Relaxed structures from a DFT study of the aqueous cleavage of the Si-Sb bond of SiH2(OH)-SbH2 (a cluster model of antimony-doped silicon) by HF2⁻ with NH4⁺; 3 further explicit waters, its parts already together

They can include metastable forms and fragments. Learned potentials proposed many of the starting structures.

The reactants' complex (2 F, 16 H, 1 N, 4 O, 1 Sb and 1 Si atoms, singlet), relaxed in B3LYP-D4 in a continuum of water:
25
pbc="F F F"
O 0.35 1.695 1.791
Si -1.264 1.814 1.411
Sb -2.156 -0.489 0.589
F 1.886 1.249 -0.188
F 1.131 -2.587 -1.046
N -0.412 -1.18 -2.739
O 0.971 -0.845 2.809
O 0.345 1.471 -2.276
O 2.214 -1.141 0.458
H 0.982 1.563 1.014
H -1.941 2.282 2.647
H -1.473 2.825 0.338
H -3.776 0.07 0.755
H -2.155 -1.09 2.203
H 1.672 -1.85 -0.272
H -1.401 -1.327 -2.51
H -0.389 2.048 -2.017
H 0.182 -1.769 -2.101
H -0.249 -1.443 -3.716
H 0.117 -1.307 2.832
H 0.736 0.09 2.601
H 0.934 1.42 -1.473
H -0.172 -0.166 -2.596
H 1.756 -1.159 1.348
H 2.111 -0.174 0.14

The products' complex (2 F, 16 H, 1 N, 4 O, 1 Sb and 1 Si atoms, singlet), relaxed in B3LYP-D4 in a continuum of water:
25
pbc="F F F"
O -0.301 0.626 1.008
Si -1.886 0.562 0.456
Sb 1.574 -0.946 -1.82
F -1.682 2.009 -0.552
F -2.157 -0.879 1.447
N 1.068 -1.551 1.95
O 1.668 2.333 0.091
O 0.178 3.252 -2.034
O -1.022 -3.292 1.057
H 0.585 -0.667 1.631
H -2.933 1.273 1.231
H -2.19 -0.228 -0.761
H 1.821 -1.782 -3.304
H 0.417 -2.108 -1.309
H 1.199 -1.543 2.966
H 0.46 -2.352 1.675
H -0.585 2.841 -1.568
H 1.981 -1.635 1.49
H 2.309 1.691 -0.255
H 0.313 1.304 0.637
H 1.263 2.736 -0.714
H -0.004 4.204 -2.027
H -0.874 -3.411 0.106
H -1.555 -2.468 1.125
H 0.352 0.031 -2.523

An intermediate (2 F, 16 H, 1 N, 4 O, 1 Sb and 1 Si atoms, singlet), relaxed in B3LYP-D4 in a continuum of water:
25
pbc="F F F"
O -0.226 0.021 -0.831
Si 0.009 0.196 -3.073
Sb 2.088 1.602 -2.4
F -0.896 -1.728 2.214
F 0.098 0.351 -4.756
N -0.304 0.657 3.138
O 0.121 2.209 0.8
O 1.186 -1.727 0.665
O -2.479 -0.895 0.335
H 0.396 -0.617 -0.386
H 0.041 -1.281 -2.99
H -1.316 0.825 -2.882
H 2.707 0.344 -1.411
H 2.996 1.046 -3.752
H -1.125 -0.288 -0.534
H 0.526 0.614 3.738
H -0.106 1.277 2.317
H -1.08 1.05 3.68
H -0.556 -0.321 2.798
H 1.016 2.55 0.653
H 0.023 1.474 0.146
H 1.309 -2.599 0.26
H 0.411 -1.827 1.287
H -2.903 -1.652 -0.096
H -1.936 -1.282 1.082

The reactants' complex (2 F, 16 H, 1 N, 4 O, 1 Sb and 1 Si atoms, singlet), relaxed in B3LYP-D4 in a continuum of water:
25
pbc="F F F"
O -1.805 -1.104 0.755
Si -2.387 0.443 0.949
Sb -1.441 2.02 -0.89
F -0.109 -1.206 -2.843
F -1.877 -2.025 -1.649
N 0.977 -1.365 1.318
O 1.611 1.275 2.161
O 2.02 -0.954 -1.295
O 2.329 1.67 -0.467
H -1.858 -1.496 -0.164
H -3.875 0.435 0.965
H -1.906 0.886 2.283
H -2.471 3.283 -0.338
H -2.625 1.483 -2.014
H 1.432 -1.38 0.381
H 1.293 -2.158 1.884
H 1.221 -0.461 1.78
H -0.055 -1.402 1.187
H -0.977 -1.606 -2.265
H 1.867 1.507 1.233
H 0.786 1.758 2.321
H 1.26 -1.063 -1.92
H 2.768 -1.418 -1.7
H 2.254 0.749 -0.816
H 1.568 2.131 -0.858

An intermediate (2 F, 16 H, 1 N, 4 O, 1 Sb and 1 Si atoms, singlet), relaxed in B3LYP-D4 in a continuum of water:
25
pbc="F F F"
O -1.319 -0.004 0.922
Si -0.113 1.372 0.822
Sb -1.196 2.319 -1.368
F 1.206 2.619 0.635
F 0.19 -3.51 0.085
N -0.558 -2.157 2.436
O 1.233 -0.404 -2.539
O -0.68 -1.653 -1.103
O 2.73 1.605 -1.359
H -2.251 0.262 0.963
H 0.95 0.334 0.769
H -0.475 1.949 2.145
H -1.188 3.947 -0.809
H -2.807 2.093 -0.801
H -0.182 -2.679 -0.482
H 0.206 -1.909 3.074
H -0.916 -1.29 1.943
H -0.211 -2.814 1.71
H -1.312 -2.6 2.972
H 0.759 0.04 -3.259
H 1.743 0.32 -2.097
H -0.994 -1.021 -0.395
H 0.035 -1.175 -1.609
H 2.231 2.06 -0.643
H 2.92 2.297 -2.011

An intermediate (2 F, 16 H, 1 N, 4 O, 1 Sb and 1 Si atoms, singlet), relaxed in B3LYP-D4 in a continuum of water:
25
pbc="F F F"
O -1.093 0.268 0.885
Si -2.601 -0.069 0.336
Sb -0.49 -1.26 -2.774
F -3.662 0.567 1.396
F 3.314 0.291 -0.701
N 1.377 -1.303 0.49
O 0.212 2.541 -0.062
O 1.691 1.429 -1.998
O -0.427 -0.079 3.393
H -0.275 1.771 0.31
H -2.89 -1.513 0.319
H -2.806 0.628 -0.94
H 0.675 -2.472 -2.35
H -0.464 -1.789 -4.421
H -0.883 0.142 1.865
H 1.598 -1.633 1.436
H 1.229 -2.109 -0.13
H 0.51 -0.736 0.515
H 2.164 -0.73 0.116
H -0.476 3.155 -0.361
H 2.599 0.821 -1.308
H 1.107 0.712 -2.382
H 1.112 1.896 -1.329
H -0.937 0.465 4.014
H -0.584 -0.994 3.681
